DFT results

Within PBEsol on HSE06 geometries, the silicon–magnesium complex (SiHf–MgHf) in ferroelectric orthorhombic HfO2 (charge -1, spin 1/2, about C1 symmetry, nucleus: Hf with 7 O at 2.09 to 2.22 Å, 3.58 Å from the atom with the most spin) (remark: this charge is never the stable one; the electron may be partly the host's own) is found to have a N↑ − N↓ in the atom's Voronoi cell of 0.001 electrons.

Si on C's site next to interstitial F in 4H-SiC (P63mc) (4H polytype, charge 0, spin 1/2, on the hexagonal site of C, about Cs symmetry, nucleus: Si with 3 C at 1.87 to 1.88 Å and 1 Si at 2.18 Å, 2.18 Å from the atom with the most spin, mean of 2 alike) was studied in DD-PBE0 on HSE06 geometries (remark: this charge is never the stable one), where its N↑ − N↓ in the atom's Voronoi cell equals 0.018 electrons.

Within hybrid DFT (HSE06), the yttrium–tantalum complex (YZr–TaZr) in baddeleyite (ZrO2) (charge +1, spin 1/2, about C1 symmetry, nucleus: Ta with 7 O at 1.91 to 2.23 Å, part of the defect, 3.71 Å from the atom with the most spin) is found to have a N↑ − N↓ in the atom's Voronoi cell of -0.001 electrons, a net s-electron spin within the atom's projector augmented-wave sphere of -0.001 electrons and an integrated d spin density inside the atomic PAW sphere of -0.001 electrons.

Within PBEsol on HSE06 geometries, the lanthanum–fluorine complex (LaZr–FO) in zircon-type ZrSiO4 (charge +1, spin 1/2, about C1 symmetry, nucleus: F with 1 Si at 1.65 Å, 1 La at 2.41 Å and 1 Zr at 2.48 Å, part of the defect, 5.44 Å from the atom with the most spin) (remark: the defect's images may have set the spin's place) is found to have a N↑ − N↓ in the atom's Voronoi cell of 0.000 electrons.

The vacancy–scandium complex (VO–ScHf) in HfZrO4 (Pc) (polar orthorhombic phase, Hf and Zr in alternate (001) planes, charge +2, spin 1/2, on the O site with 2 Hf and 1 Zr at a mean 2.11 Å, about C1 symmetry, nucleus: Hf with 7 O at 2.06 to 2.26 Å, 3.16 Å from the atom with the most spin) was studied in hybrid DFT (HSE06), where its N↑ − N↓ in the atom's Voronoi cell equals -0.004 electrons and its integrated d spin density inside the atomic PAW sphere equals -0.004 electrons.

The bismuth–vacancy pair (E center) (VSi–BiSi) in diamond cubic Si (Fd-3m) (charge 0, spin 1/2, about Cs symmetry, nucleus: Si with 3 Si at 2.34 to 2.35 Å and 1 Bi at 2.71 Å, 4.52 Å from the atom with the most spin, mean of 2 alike) was studied in hybrid DFT (HSE06) (remark: the ground state is unsure; may be spin-contaminated), where its N↑ − N↓ in the atom's Voronoi cell equals 0.089 electrons, its net s-electron spin within the atom's projector augmented-wave sphere equals 0.006 electrons and its p-projected spin magnetization within the atom's PAW sphere equals 0.034 electrons.

Within r²SCAN on HSE06 geometries, the silicon–nitrogen complex (SiGa–NP) in 3C-GaP (charge 0, spin 1/2, about Cs symmetry, nucleus: P with 4 Ga at 2.36 to 2.38 Å, 6.13 Å from the atom with the most spin, mean of 2 alike) (remark: probably depends on the cell's size) is found to have a N↑ − N↓ in the atom's Voronoi cell of 0.015 electrons.

Within r²SCAN on HSE06 geometries, the fluorine–sulfur complex (F_i–S_O) in α-quartz SiO2 (charge 0, spin 1/2, about C1 symmetry, nucleus: Si with 3 O at 1.60 to 1.61 Å and 1 S at 2.09 Å, 2.09 Å from the atom with the most spin) is found to have a N↑ − N↓ in the atom's Voronoi cell of 0.005 electrons.

Ag on Al's site in α-Al2O3 (R-3c) (charge +1, spin 1/2, about C1 symmetry, nucleus: Ag with 6 O at 1.96 to 2.12 Å, part of the defect and with the most spin) was studied in hybrid DFT (HSE06), where its N↑ − N↓ in the atom's Voronoi cell equals 0.338 electrons, its net s-electron spin within the atom's projector augmented-wave sphere equals -0.005 electrons, its p-projected spin magnetization within the atom's PAW sphere equals -0.007 electrons and its integrated d spin density inside the atomic PAW sphere equals 0.358 electrons.

The zinc–sulfur complex (ZnGa–SO) in β-Ga2O3 (charge 0, spin 1/2, on the Ga site with 4 O at a mean 1.84 Å and the O site with 3 Ga at a mean 1.91 Å, about Cs symmetry, nucleus: Ga with 5 O at 1.94 to 2.12 Å and 1 S at 2.32 Å, 2.32 Å from the atom with the most spin, mean of 2 alike) was studied in DD-PBE0 on HSE06 geometries (remark: this charge is never the stable one), where its N↑ − N↓ in the atom's Voronoi cell equals -0.002 electrons.